Calculated properties

Compound, Space group, Case, Functional, Remark, Stretching force constant between hafnium and each of its 3 nearest oxygen atoms [eV/Å²], Hf–O stretching force constant for the 4th nearest O atom [eV/Å²]
wurtzite BeO, P63mc, "Hf on Be's site, charge +2", PBEsol, "rough, as a distortion around the defect is nearly unstable", 25.1, 19.9